DFT results

harmonic transition-state theory on RPBE//rev-vdW-DF2 predicts that MoO2Br2* → MoOBr2* + O* on Mo(321) precovered with 7.2 CO/nm² (simulation cell of 1.11 nm² in the surface plane) (remark: the layer rearranges into a higher form than its reference, and a lower one may exist; it may split as it lands; may be too fast, as any rise to the separated fragments isn't counted) has a log10(k1/s⁻¹), forward step, T = 200 °C of 6.1, a log10(k1/s⁻¹), forward step, T = 300 °C of 7.3 and a log10(k1/s⁻¹), forward step, T = 400 °C of 8.2.

r²SCAN predicts that an O vacancy with added N near the Al2O3/As-terminated In0.5Ga0.5As(001) interface (located 1.0 Å into the amorphous Al2O3 film from interface 1, the upper As-terminated (001) In0.5Ga0.5As surface) (remark: one site in one model; one charge is only metastable; the same calculation in HSE06 missed its lab check) has a thermodynamic charge transition level ε(+1/0) referenced to the In0.5Ga0.5As valence band maximum of -0.22 eV, a thermodynamic charge transition level ε(+1/-1) referenced to the In0.5Ga0.5As valence band maximum of -0.40 eV and a thermodynamic charge transition level ε(0/-1) referenced to the In0.5Ga0.5As valence band maximum of -0.57 eV.

harmonic transition-state theory on r2SCAN+rVV10//rev-vdW-DF2 gives the reaction Al(CH3CH(CH2)CH3)(iPr-amd)* → Al(CH3CH(CH2)CH3)* + iPr-amd* on Al-terminated NiAl(100) (iPr-amd: N,N'-diisopropylacetamidinate) (remark: the same calculation in rev-vdW-DF2 missed its lab check on barriers; DFT didn't follow the whole path) a log10(k1/s⁻¹), forward step, T = 200 °C of 1.9, a log10(k1/s⁻¹), forward step, T = 300 °C of 3.9, a log10(k1/s⁻¹), forward step, T = 400 °C of 5.3 and a log10 of the backward rate constant in site⁻¹ s⁻¹ at 300 °C and unit coverages of -1.5.

r²SCAN predicts that interstitial H in zinc-blende ZnS (F-43m) (charge -1, C2v symmetry, atom: the defect's H, with 2 Zn as neighbours) has a Zn–H–Zn valence angle of 114 °.